Calculated properties

Within DFT (r2SCAN), BaCaBiBr (No. 166) (lattice fixed to that of BaCaSbBr) is found to have a harmonic average of the effective mass of holes over crystal directions of 1.419 m_0, a Voigt–Reuss–Hill shear modulus of 13.92 GPa, an isotropic Young's modulus in the Voigt–Reuss–Hill (VRH) scheme of 36.44 GPa, an elastic stiffness c11 of 49.18 GPa and an elastic stiffness c12 of 27.74 GPa. Within DFT (r2SCAN), MnSO4 (Cmcm) (+4.5% shear strain between [010] and [100]) is found to have a harmonic average of the effective mass of holes over crystal directions of 1.307 m_0, a maximum spin magnetic moment on a single atom of 4.599 μB, an E(ε) − E(0) of 2.343 meV per atom and a shear stress τ of 1.411 GPa. Measurements on unstrained MnSO4 (orthorhombic, Cmcm) find an ordered moment of 4.8 μB (for Mn, 4.2 K). CaSnC2O6 (No. 148) ((0001)-plane biaxial strain: +3%, cell clamped out of plane) was studied in MGGAC, where its harmonic average of the effective mass of holes over crystal directions equals 2.862 m_0. Within r2SCAN+rVV10, C3H5N3O8 (No. 36) (remark: doubtful) is found to have a harmonic average of the effective mass of holes over crystal directions of 5.830 m_0. C4Cl6 (No. 166) (at p = 4.5 GPa) was studied in DFT (LDA), where its harmonic average of the effective mass of holes over crystal directions equals 1.004 m_0. NaCaSbCl6 (No. 149) was studied in DFT (r2SCAN), where its harmonic average of the effective mass of holes over crystal directions equals 1.513 m_0, its Voigt–Reuss–Hill shear modulus equals 8.98 GPa, its isotropic Young's modulus in the Voigt–Reuss–Hill (VRH) scheme equals 23.60 GPa, its elastic stiffness c11 equals 38.92 GPa and its elastic stiffness c12 equals 20.48 GPa. Within MS1, NaCl3 (No. 166) (uniaxial strain ∥ [1-100]: -0.5%) (remark: doubtful: the cells may differ in a second way, such as a distortion that only some of them made, so their differences needn't come from the stated change) is found to have a harmonic average of the effective mass of holes over crystal directions of 2.551 m_0, an E(ε) − E(0) of -0.768 meV per atom and a uniaxial stress σ (positive in tension) of 0.114 GPa. RbPH (No. 1) was studied in BEEF-vdW, where its harmonic average of the effective mass of holes over crystal directions equals 2.572 m_0. Within HISS, K2CuC2O6 (No. 43) (at p = 9 GPa) (remark: doubtful: the result may have an error that comes from the set-up or the analysis) is found to have a harmonic average of the effective mass of holes over crystal directions of 3.867 m_0. Within DFT (r2SCAN), Ag2Zn2AlGaSe6 (No. 1) (-4.5% uniaxial deformation along [010], cell otherwise fixed) is found to have a harmonic average of the effective mass of holes over crystal directions of 0.827 m_0, an E(ε) − E(0) of 15.68 meV per atom and a uniaxial stress σ (positive in tension) of -4.716 GPa. Within DFT (r2SCAN), Na2HI (P4/mmm) is found to have a harmonic average of the effective mass of holes over crystal directions of 1.379 m_0 and a median energy of optical transitions of 7.219 eV. Within rev-vdW-DF2, γ-SeO2 (Pmc21) (-2% biaxial strain in the (001) plane) (remark: doubtful) is found to have a harmonic average of the effective mass of holes over crystal directions of 2.471 m_0. Within rVV10, C6H10Se6 (No. 5) (at p = 6 GPa) is found to have a harmonic average of the effective mass of holes over crystal directions of 2.127 m_0. Within DFT (LDA), CaIn2Te4 (I422) (-4.5% biaxial strain in the (001) plane) is found to have a harmonic average of the effective mass of holes over crystal directions of 0.381 m_0. GeSiO4 (Fdd2) (+3% uniaxial strain along [001]) was studied in GLLB-SC, where its harmonic average of the effective mass of holes over crystal directions equals 2.789 m_0. Within DFT-PBEsol, BaSc2Al2O7 (No. 176) (at p = 4.5 GPa) (remark: doubtful) is found to have a harmonic average of the effective mass of holes over crystal directions of 2.326 m_0.